Simulation summary

ωB97X-D3(BJ) predicts that gaseous Mo(N2)⁻ (sextet, anion of: (dinitrogen)molybdenum) has a Mo-N distance (center to ligand) of 4.873 Å.
ωB97X-D3(BJ) predicts that gaseous Mo(NH2)4⁺ (doublet, cation of: tetraamidomolybdenum) has a Mo-N distance (center to ligand) of 1.886 Å, a smallest N-Mo-N angle of 107 degrees and a largest N-Mo-N angle of 114 degrees.
ωB97X-D3(BJ) predicts that the protolytic elimination of HF from MoF6 + N2H4 to form Mo(NH2NH)F5 in the gas phase has a Mo-N distance (new bond in the first product) of 2.01 Å, a Mo-N Mayer bond order (new bond in the first product) of 1.60, a Hirshfeld charge on the Mo in the first product of 1.00 e, a H-F distance (new bond in the second product) of 0.93 Å and a H-F Mayer bond order (new bond in the second product) of 0.97.
ωB97X-D3(BJ) gives the gas-phase protolysis Mo(CH2CHCH2)Cp(CO)2 + N2H4 → Mo(NH2NH)Cp(CO)2 + CH3CHCH2 a Mo-N distance (new bond in the first product) of 2.10 Å, a Mo-N Mayer bond order (new bond in the first product) of 1.41, a Hirshfeld charge on the Mo in the first product of 0.38 e, a H-C distance (new bond in the second product) of 1.10 Å and a H-C Mayer bond order (new bond in the second product) of 0.96.
ωB97X-D3(BJ) predicts that the transition state of the gas-phase silylation Mo((CH3)3CN)2(N(CH3)2)2 + Si2H6 → Mo((CH3)3CN)2(N(CH3)2)(SiH3) + SiH3N(CH3)2 (on the singlet potential energy surface) has a Mo-N distance (breaking bond) of 2.19 Å, a Mo-N Mayer bond order (breaking bond) of 0.41, a Si-Si distance (breaking bond) of 2.53 Å, a Si-Si Mayer bond order (breaking bond) of 0.62, a Mo-Si distance (forming bond) of 2.79 Å and a Mo-Si Mayer bond order (forming bond) of 0.51.
ωB97X-D3(BJ) gives the protolytic cleavage of a ligand from MoF6 by HN(CH3)2 yielding Mo(N(CH3)2)F5 and HF in the gas phase a Mo-N distance (new bond in the first product) of 1.89 Å, a Mo-N Mayer bond order (new bond in the first product) of 1.25, a Hirshfeld charge on the Mo in the first product of 1.03 e, a H-F distance (new bond in the second product) of 0.93 Å and a H-F Mayer bond order (new bond in the second product) of 0.97.
ωB97X-D3(BJ) predicts that the gas-phase ligand exchange Mo(N(CH3)2)4 + BH3 → MoH(N(CH3)2)3 + BH2N(CH3)2 has a Mo-N distance (reacting bond in the first reactant) of 1.93 Å, a Mo-N Mayer bond order (reacting bond in the first reactant) of 0.96, a Hirshfeld charge on the Mo in the first reactant of 0.64 e, a B-H distance (reacting bond in the second reactant) of 1.20 Å, a B-H Mayer bond order (reacting bond in the second reactant) of 0.98 and a Hirshfeld charge on the B in the second reactant of 0.18 e.
ωB97X-D3(BJ) gives the gas-phase reaction Mo(N(CH3)2)4 + HOSiH2OSiH2OH → Mo(OSiH2OSiH2OH)(N(CH3)2)3 + HN(CH3)2 (second reactant: a molecular model of a pair of neighbouring silanols; surface modeled: silica) a Mo-N distance (reacting bond in the first reactant) of 1.93 Å, a Mo-N Mayer bond order (reacting bond in the first reactant) of 0.96, a Hirshfeld charge on the Mo in the first reactant of 0.64 e, a H-O distance (reacting bond in the second reactant) of 0.97 Å and a H-O Mayer bond order (reacting bond in the second reactant) of 0.93.
ωB97X-D3(BJ) predicts that gaseous Mo(NCMe) (name: (acetonitrile)molybdenum) has a Mo-N distance of 2.003 Å.
ωB97X-D3(BJ) predicts that gaseous Mo(NtBu)Cl2⁻ (doublet, anion of: (tert-butylimido)dichloromolybdenum) (remark: a ground state's spin is unsure) has a Mo-N distance of 1.702 Å, a Mo-Cl distance (center to ligand) of 2.343 Å, a Cl-Mo-Cl angle of 126 degrees and a Cl-Mo-N angle of 117 degrees.
ωB97X-D3(BJ) predicts that the gas-phase reaction Mo(N(CH3)2)4 + SiH3NHSiH3 → Mo(N(SiH3)2)(N(CH3)2)3 + HN(CH3)2 (second reactant: a molecular model of an imide bridge; surface modeled: silicon nitride) has a Mo-N distance (reacting bond in the first reactant) of 1.93 Å, a Mo-N Mayer bond order (reacting bond in the first reactant) of 0.96, a Hirshfeld charge on the Mo in the first reactant of 0.64 e, a H-N distance (reacting bond in the second reactant) of 1.01 Å and a H-N Mayer bond order (reacting bond in the second reactant) of 0.91.
ωB97X-D3(BJ) predicts that gaseous Mo(NtBu)2H2 (name: bis(tert-butylimido)dihydridomolybdenum) has a Mo-N distance (center to ligand) of 1.712 Å, a Mo-H distance (center to ligand) of 1.727 Å, a H-Mo-H angle of 126 degrees, a smallest H-Mo-N angle of 104 degrees, a largest H-Mo-N angle of 105 degrees and a N-Mo-N angle of 113 degrees.